Within GGA-PBEsol, the band of the rock of CH3 bonded to N (the 3rd highest in wavenumber of 4 such; one mode per cell) at the reacting site after the step SiMe3(NMe2) → SiMe3* + NMe2* on fully dehydroxylated α-quartz SiO2(0001) (siloxane-terminated) (cell covering 1.4 square nanometres) (remark: not checked against measurements; the product may have lower forms; rough, from few k-points) is found to have an IR band intensity per simulation cell (sum over both field directions parallel to the surface) of 1.7 km/mol.